DFT results

BEEF-vdW run on Ta5Cu3 (space group P4/mmm, #123) finished: average DOS within approximately ±0.2 eV of the Fermi level = 0.780 states/eV per atom
DD-RSH-CAM run on 2H-WSe2, +1.12% [1-100]/[11-20] shear strain finished: calculated energy band gap = 1.49 eV [experiment: unstrained WSe2 (P63/mmc): band gap 1.2 eV (indirect)]